Simulation summary

When a (1 0 0) slab of tantalum molybdenum oxide (Ta2MoO8) (Cmcm) is calculated with r²SCAN+rVV10 (remark: a learned potential puts a cut that couldn't be used 0.07 J/m² lower; the crystal distorts in a learned potential), the ionization potential (semilocal DFT) is 7.32 eV and the depth of the conduction band minimum below the vacuum level in semilocal DFT is 5.66 eV.

When a (1 0 -1) slab of Ac2MgSiN4 (P2_1/m) is calculated with r²SCAN+rVV10, the ionization potential (semilocal DFT) is 2.77 eV and the depth of the conduction band minimum below the vacuum level in semilocal DFT is 1.17 eV.

When the (010) surface of LiCuSiS3 (Cc) (against: water) is calculated with r²SCAN+rVV10 (remark: a learned potential puts a cut that couldn't be used 0.08 J/m² lower), the ionization potential (semilocal DFT) is 5.53 eV and the depth of the conduction band minimum below the vacuum level in semilocal DFT is 3.41 eV.

When a (01-15) slab of thallium gallium fluoride (TlGaF6) (R-3) is calculated with r²SCAN+rVV10 (remark: about 0.8 eV less on a face of like energy), the ionization potential (semilocal DFT) is 11.06 eV and the depth of the conduction band minimum below the vacuum level in semilocal DFT is 7.45 eV.

We ran r²SCAN+rVV10 on a (0 0 1) slab of CdCl2·H2O (C2/m) (remark: about 1.2 eV less on a face of like energy) and found that its ionization potential (semilocal DFT) is 8.29 eV and its depth of the conduction band minimum below the vacuum level in semilocal DFT is 7.50 eV.

We ran r²SCAN+rVV10 on a (1 0 0) slab of cesium yttrium zinc telluride (CsYZnTe3) (Cmcm) (atoms: as cut) and found that its ionization potential (semilocal DFT) is 4.45 eV and its depth of the conduction band minimum below the vacuum level in semilocal DFT is 2.72 eV.

We ran r²SCAN+rVV10 on a (1 0 0) slab of indium vanadium fluoride (InVF3) (Pm-3m) (against: Si) (remark: from the mean of two faces 0.7 eV apart) and found that its ionization potential (semilocal DFT) is 3.04 eV and its depth of the conduction band minimum below the vacuum level in semilocal DFT is 2.21 eV.

When a (0 1 0) slab of MgAlGeN3 (Cc) is calculated with r2SCAN meta-GGA, the ionization potential (semilocal DFT) is 5.82 eV and the depth of the conduction band minimum below the vacuum level in semilocal DFT is 2.05 eV.

When a (1 0 0) slab of Cs4Be3As2S2 (Cccm) is calculated with r2SCAN meta-GGA, the ionization potential (semilocal DFT) is 1.20 eV and the depth of the conduction band minimum below the vacuum level in semilocal DFT is -0.52 eV.

When a (01-12) slab of WTeO6 (R-3) is calculated with r²SCAN+U+rVV10 (remark: about 0.5 eV more on a face of like energy), the ionization potential (semilocal DFT) is 8.77 eV and the depth of the conduction band minimum below the vacuum level in semilocal DFT is 6.20 eV.

We ran r2SCAN meta-GGA on a (0001) slab of Cs6Rb8Si4Te3F24 (R-3m) (remark: from the mean of two faces 0.4 eV apart; about 0.3 eV more on a face of like energy) and found that its ionization potential (semilocal DFT) is 3.03 eV and its depth of the conduction band minimum below the vacuum level in semilocal DFT is 0.34 eV.

When a (0 0 1) slab of Cs4Li3MgSbTe3 (C2/m) is calculated with r²SCAN+rVV10, the ionization potential (semilocal DFT) is 2.06 eV and the depth of the conduction band minimum below the vacuum level in semilocal DFT is 0.21 eV.

We ran r2SCAN meta-GGA on the (100) surface of BaBON (P21/c) (remark: about 0.6 eV less on a face of like energy) and found that its ionization potential (semilocal DFT) is 3.98 eV and its depth of the conduction band minimum below the vacuum level in semilocal DFT is 0.81 eV.

We ran r²SCAN+U+rVV10 on a (0 0 1) slab of nickel vanadium oxide (NiV2O6) (C2/m) and found that its ionization potential (semilocal DFT) is 7.06 eV and its depth of the conduction band minimum below the vacuum level in semilocal DFT is 4.54 eV.

When a (1 0 1) slab of sodium magnesium aluminum telluride (NaMg2AlTe4) (I-42m) (against: water) is calculated with r²SCAN+rVV10 (remark: about 0.3 eV more on a face of like energy), the ionization potential (semilocal DFT) is 5.77 eV and the depth of the conduction band minimum below the vacuum level in semilocal DFT is 2.91 eV.

We ran r²SCAN+rVV10 on the (010) surface of CsInBr3 (P21/c) (against: TiO2) (remark: about 0.8 eV less on a face of like energy) and found that its ionization potential (semilocal DFT) is 5.41 eV and its depth of the conduction band minimum below the vacuum level in semilocal DFT is 4.32 eV.